Simulation summary

r2SCAN with HSE06 band edges run on Ra2B5O9I (Pnn2), F_O center, Wyckoff position 4c at (0.06, 0.28, 0.42) finished: unpaired electrons (charge +1) = 0.00, unpaired electrons (charge 0) = 1, unpaired electrons (charge -1) = 0.00